First-principles data

r2SCAN meta-GGA run on K2TlNpF8 (I-4m2) finished: sizes of spin moments (with spin-orbit coupling, Np) = 1.71 μB, net spin moment (with spin-orbit coupling) = 1.88 μB per formula unit
r2SCAN meta-GGA run on LiUAsO (P4/nmm) finished: sizes of spin moments (with spin-orbit coupling, U) = 1.62 μB, net spin moment (with spin-orbit coupling) = 1.86 μB per formula unit
r2SCAN meta-GGA run on mercury tetrathiocyanatocobaltate (HgCo(SCN)4) (I-4) finished: sizes of spin moments (with spin-orbit coupling, Co) = 2.40 μB, net spin moment (with spin-orbit coupling) = 3.00 μB per formula unit
r2SCAN meta-GGA run on NpMnCoP2 (I-4m2) finished: sizes of spin moments (with spin-orbit coupling, Np) = 3.36 μB, sizes of spin moments (with spin-orbit coupling, Mn) = 0.34 μB
r2SCAN meta-GGA run on Ni6RuPt (P4/mmm) finished: sizes of spin moments (with spin-orbit coupling, Ni) = 0.95 μB, sizes of spin moments (with spin-orbit coupling, Ru) = 1.67 μB, sizes of spin moments (with spin-orbit coupling, Pt) = 0.29 μB, net spin moment (with spin-orbit coupling) = 7.27 μB per formula unit
r2SCAN+U run on KNiOs2O8 (C2/m) finished: sizes of spin moments (with spin-orbit coupling, Ni) = 1.56 μB, sizes of spin moments (with spin-orbit coupling, Os) = 0.42 μB
r2SCAN meta-GGA run on Yb2MnH6 (Fm-3m) finished: sizes of spin moments (with spin-orbit coupling, Yb) = 0.35 μB, net spin moment (with spin-orbit coupling) = 0.73 μB per formula unit
r2SCAN meta-GGA run on CuCmOS (P4/nmm) finished: sizes of spin moments (with spin-orbit coupling, Cm) = 6.14 μB
r2SCAN+U run on Cr2SnPoO8 (Cmmm) finished: sizes of spin moments (with spin-orbit coupling, Cr) = 2.33 μB
r2SCAN meta-GGA run on Ba2Ir3SbO12 (C2) finished: sizes of spin moments (with spin-orbit coupling, Ir) = 0.53 μB
r2SCAN+rVV10 run on NaPb2CeTe4 (P2/m) finished: sizes of spin moments (with spin-orbit coupling, Ce) = 1.02 μB, net spin moment (with spin-orbit coupling) = 0.99 μB per formula unit
r2SCAN meta-GGA run on ScNiPt2 (I4/mmm) finished: sizes of spin moments (with spin-orbit coupling, Ni) = 0.74 μB, net spin moment (with spin-orbit coupling) = 0.78 μB per formula unit
r2SCAN+U run on KTl2VF6 (P21/c) finished: sizes of spin moments (with spin-orbit coupling, V) = 1.53 μB, net spin moment (with spin-orbit coupling) = 2.00 μB per formula unit
r2SCAN+U run on Ca2TaMoO6 (C2/m) finished: sizes of spin moments (with spin-orbit coupling, Mo) = 1.68 μB
r2SCAN meta-GGA run on Sc2HfCo (Cmcm) finished: sizes of spin moments (with spin-orbit coupling, Co) = 0.50 μB
r2SCAN meta-GGA run on YTiSb (P4/nmm) finished: sizes of spin moments (with spin-orbit coupling, Ti) = 0.91 μB
r2SCAN+U run on Rb2UBr6 (P21/c) finished: sizes of spin moments (with spin-orbit coupling, U) = 1.84 μB, net spin moment (with spin-orbit coupling) = 1.90 μB per formula unit
r2SCAN+rVV10 run on Tl3Pb2NpS6 (C2/m) finished: sizes of spin moments (with spin-orbit coupling, Np) = 2.24 μB
r2SCAN+U run on K2RhNp3O12 (P1) finished: sizes of spin moments (with spin-orbit coupling, Rh) = 0.49 μB, sizes of spin moments (with spin-orbit coupling, Np) = 0.93 μB, net spin moment (with spin-orbit coupling) = 1.91 μB per formula unit
r2SCAN meta-GGA run on Sc3CoPt (P-1) finished: sizes of spin moments (with spin-orbit coupling, Co) = 0.94 μB
r2SCAN meta-GGA run on NaNpS2 (I41/amd) finished: sizes of spin moments (with spin-orbit coupling, Np) = 3.52 μB, net spin moment (with spin-orbit coupling) = 3.87 μB per formula unit
r2SCAN+U run on RbUBr5 (C2/c) finished: sizes of spin moments (with spin-orbit coupling, U) = 1.82 μB
r2SCAN+rVV10 run on CsCoNpS3 (Cmcm) finished: sizes of spin moments (with spin-orbit coupling, Co) = 1.93 μB, sizes of spin moments (with spin-orbit coupling, Np) = 2.88 μB
r2SCAN meta-GGA run on GaCmTeO6 (P-31c) finished: sizes of spin moments (with spin-orbit coupling, Cm) = 6.30 μB
r2SCAN meta-GGA run on cubic Laves phase UMn2 finished: sizes of spin moments (with spin-orbit coupling, U) = 2.36 μB, sizes of spin moments (with spin-orbit coupling, Mn) = 2.97 μB, net spin moment (with spin-orbit coupling) = 2.98 μB per formula unit
r2SCAN+rVV10 run on Gd4Te3Se4 (C2/m) finished: sizes of spin moments (with spin-orbit coupling, Gd) = 6.97 μB
r2SCAN meta-GGA run on NpZn3As3 (R-3) finished: sizes of spin moments (with spin-orbit coupling, Np) = 3.59 μB, net spin moment (with spin-orbit coupling) = 3.88 μB per formula unit
r2SCAN meta-GGA run on LiCe2HfS5 (Cmc21) finished: sizes of spin moments (with spin-orbit coupling, Ce) = 1.04 μB, net spin moment (with spin-orbit coupling) = 2.23 μB per formula unit
r2SCAN meta-GGA run on MnFe2SnN (P4/mmm) finished: sizes of spin moments (with spin-orbit coupling, Mn) = 3.03 μB, sizes of spin moments (with spin-orbit coupling, Fe) = 2.37 μB, net spin moment (with spin-orbit coupling) = 1.75 μB per formula unit
r2SCAN+U run on PbMn(PO4)2 (C2/m) finished: sizes of spin moments (with spin-orbit coupling, Mn) = 2.54 μB
r2SCAN+U run on BiCrO3 (C2/c) finished: sizes of spin moments (with spin-orbit coupling, Cr) = 2.41 μB
r2SCAN+U run on NiPt2F8 (C2/m) finished: sizes of spin moments (with spin-orbit coupling, Ni) = 1.73 μB, sizes of spin moments (with spin-orbit coupling, Pt) = 0.38 μB